Pt atom inserted into amorphous Ni₅₅W₄₅, inserted into the largest voids, then relaxed, average over sites / r²SCAN (remark: a learned potential made the glass) / Bader charge of Pt (at rest): -0.96 e / Bader volume of Pt (at rest): 17.8 Å³ / magnetic moment of Pt (at rest): 0 μB / distance from Pt to its nearest atom (at rest): 2.50 Å
titanium diboride (No. 191), platinum diffusion by exchange with a vacancy, substitutional on the Ti site, paired with V_Ti / r²SCAN / Bader charge of Pt (in the lowest state): -0.16 e / magnetic moment of Pt (in the lowest state): 0 μB / relaxation volume (in the lowest state): 0.9 Å³ / shortest Pt-B distance (in the lowest state): 2.30 Å / shortest Pt-Ti distance (in the lowest state): 2.93 Å
Ni2Al3 (P-3m1), Pt on Al's site, the lowest of the inequivalent sites / r²SCAN / Bader charge of Pt: -1.75 e / magnetic moment of Pt: 0 μB / relaxation volume: 1.4 Å³ / shortest Pt-Ni distance: 2.54 Å / shortest Pt-Al distance: 2.59 Å
Ru-Al compound Ru₂Al₃ (No. 139), platinum diffusion by exchange with a vacancy, substitutional on the Ru site, paired with V_Ru / r²SCAN / Bader charge of Pt (at the transition state): -2.92 e / magnetic moment of Pt (at the transition state): 0 μB / relaxation volume (at the transition state): 5.3 Å³ / shortest Pt-Al distance (at the transition state): 2.53 Å / shortest Pt-Ru distance (at the transition state): 2.99 Å
bare Pt(111) slab, surface Pt atom (bonded to H and 9 Pt; level with the adsorbate-free surface's top heavy atom; one of 3 alike) beside the adsorbed product of the step Et* → CH2=CH2* + H* (earlier: Et is adsorbed alone), surface concentration Γ = 0.94 nm⁻² / r2SCAN on r2SCAN+rVV10 geometries (remark: the program warned about the relaxation's electronic state; the product may have lower forms) / Bader charge of Pt (ground state): -0.04 e / Bader charge of Pt (with the core hole, counting its charge): 0.03 e
amorphous Al₂O₃ with 7.2 F atoms/nm², Pt atom (bonded to 8 C) of intact adsorbed Pt(MeCp)Me3, surface concentration Γ = 0.90 nm⁻² / r2SCAN on r2SCAN+rVV10 geometries (remark: one small patch, and a learned potential made the glass; the surface is metastable, as it has a lower form) / Bader charge of Pt (ground state): 0.49 e / Bader charge of Pt (with the core hole, counting its charge): 0.46 e / adsorbate's gain of Bader electrons with the core hole (which overstates the charge transfer): 0.08
Pt atom inserted into amorphous TiB₂, inserted into the largest voids, then relaxed, average over sites / r²SCAN (remark: a learned potential made the glass) / Bader charge of Pt (at rest): -0.90 e / Bader volume of Pt (at rest): 18.4 Å³ / magnetic moment of Pt (at rest): 0 μB / distance from Pt to its nearest atom (at rest): 2.11 Å
Pt interstitial in hydrogenated amorphous silicon carbonitride (a-SiCN:H, 39 at.% H), defect charge 0, energetically preferred site of each cell, arithmetic mean over cells / r²SCAN (remark: the glass is a bond-switching model) / Bader charge of Pt: -0.79 e / net spin moment: 0.0 μB